Calculations on Cu2HgSnS2Te2 (Fmm2) with LAK yield a DOS within ~0.2 eV of E_F of 0.058 states/eV per atom.
Calculations on the gold arsenide AuAs (I4/mmm) with optB88-vdW yield a DOS within ~0.2 eV of E_F of 0.382 states/eV per atom and a ⟨v_F⟩ of 9.840 10⁵ m/s.
With HSE06+D3(BJ), we obtain for MoVS2Se2 (P-6m2) a DOS within ~0.2 eV of E_F of 0.084 states/eV per atom, a spin polarization near the Fermi level of 45.31 % and a maximum atom-resolved spin moment of 1.086 μ_B.
With r2SCAN meta-GGA, we obtain for Sr2CuO2F2 (I4/mmm) a DOS within ~0.2 eV of E_F of 0.103 states/eV per atom.
With LAK, we obtain for cobalt digermanide (CoGe2) (I4/mcm) a DOS within ~0.2 eV of E_F of 0.374 states/eV per atom.
Calculations on Mo2SeTe3 (Pm) with rVV10 yield a DOS within ~0.2 eV of E_F of 0.335 states/eV per atom, a G_Hill of 19.89 GPa, a polycrystalline Young's modulus (Hill) of 51.24 GPa and a ν (Hill average) of 0.288.
Calculations on Sr3CaMg2 intermetallic (P4/mmm) (in the Ba3CaMg2 lattice) with AM05 yield a DOS within ~0.2 eV of E_F of 1.040 states/eV per atom.
With r2SCAN+SOC, we obtain for Pt3Pd (I4/mmm) (-1.5% biaxial strain in the (001) plane) a DOS within ~0.2 eV of E_F of 1.580 states/eV per atom, a ⟨v_F⟩ of 3.029 10⁵ m/s, an E_strain of 4.981 meV per atom and an average in-plane stress (σ_xx + σ_yy)/2 (tensile > 0) of -3.749 GPa.
With HSE06 hybrid DFT, we obtain for Fe4Ir intermetallic (I4/m) (+1% uniaxial strain parallel to [110]) a DOS within ~0.2 eV of E_F of 0.348 states/eV per atom, a spin polarization near the Fermi level of -35.58 %, a maximum atom-resolved spin moment of 3.216 μ_B, an E_strain of 0.591 meV per atom and a uniaxial tensile stress (negative in compression) of 1.477 GPa.
Calculations on Heusler FeCo2Ge (Fm-3m) with r2SCAN+SOC yield a DOS within ~0.2 eV of E_F of 0.155 states/eV per atom, a maximum atom-resolved spin moment of 3.109 μ_B and a max. abs. orbital moment on a single atom of 0.041 μ_B.
Calculations on PtAg3 (Pm-3m) (+2% uniaxial strain along [001], other dimensions held) with vdW-DF2 yield a DOS within ~0.2 eV of E_F of 0.287 states/eV per atom, a ⟨v_F⟩ of 9.811 10⁵ m/s, an E_strain of 2.565 meV per atom and a uniaxial tensile stress (negative in compression) of 2.049 GPa.
With optPBE-vdW, we obtain for MoCo4 (I4/m) a DOS within ~0.2 eV of E_F of 1.365 states/eV per atom, a spin polarization near the Fermi level of -26.43 % and a maximum atom-resolved spin moment of 0.987 μ_B.
Calculations on Sr2RuGa (R3m) with r2SCAN+rVV10 yield a DOS within ~0.2 eV of E_F of 0.781 states/eV per atom and a ⟨v_F⟩ of 3.911 10⁵ m/s.
Calculations on Fe5Ga (C2/m) (+0.8% uniaxial strain along [010]) with GGA-PBEsol yield a DOS within ~0.2 eV of E_F of 0.657 states/eV per atom, a spin polarization near the Fermi level of 6.81 %, a maximum atom-resolved spin moment of 2.289 μ_B, an E_strain of 0.469 meV per atom and a uniaxial tensile stress (negative in compression) of 1.835 GPa.
With OFR2, we obtain for RbMoSeO6 (P312) (+3% uniaxial strain parallel to [11-20]) a DOS within ~0.2 eV of E_F of 0.194 states/eV per atom, an E_strain of 3.832 meV per atom and a uniaxial tensile stress (negative in compression) of 3.122 GPa.
With vdW-DF2, we obtain for HfCu5Al4 intermetallic (P4/mmm) a DOS within ~0.2 eV of E_F of 0.417 states/eV per atom.
Calculations on Sc3In2Al intermetallic (P4/mmm) with HSEsol yield a DOS within ~0.2 eV of E_F of 0.526 states/eV per atom.
Calculations on ScZrNi2 intermetallic (Amm2) with vdW-DF3-opt1 yield a DOS within ~0.2 eV of E_F of 0.734 states/eV per atom and a ⟨v_F⟩ of 3.199 10⁵ m/s.
Calculations on Pt2NiRu5 intermetallic (I4/mmm) (in the Co2NiRu5 lattice) with optB86b-vdW yield a DOS within ~0.2 eV of E_F of 1.179 states/eV per atom.
With r2SCAN+SOC, we obtain for Sc2RuCu2 intermetallic (I4/mmm) a DOS within ~0.2 eV of E_F of 0.409 states/eV per atom.
With GGA-PBEsol, we obtain for La4P3Sb (Cmmm) a DOS within ~0.2 eV of E_F of 0.131 states/eV per atom, a G_Hill of 40.85 GPa, a polycrystalline Young's modulus (Hill) of 102.9 GPa, a ν (Hill average) of 0.260, an isotropic aggregate V_P of 4.725 km/s and a v_t (polycrystal) of 2.691 km/s.
With r2SCAN+D3(BJ), we obtain for SnGe (F-43m) (at 0.5 GPa) a DOS within ~0.2 eV of E_F of 0.012 states/eV per atom.
With HSE06 hybrid DFT, we obtain for CaPtGe (Imm2) a DOS within ~0.2 eV of E_F of 0.303 states/eV per atom.
Calculations on BaMgAl intermetallic (I4/mmm) with HSE06 hybrid DFT yield a DOS within ~0.2 eV of E_F of 0.558 states/eV per atom, a G_Hill of 15.44 GPa, a polycrystalline Young's modulus (Hill) of 38.45 GPa, a C11 of 55.06 GPa, a C12 of 11.65 GPa and a C13 of 16.69 GPa.